- Sc4Rh3Pd [P4/mmm]: r2SCAN bulk modulus B 142 GPa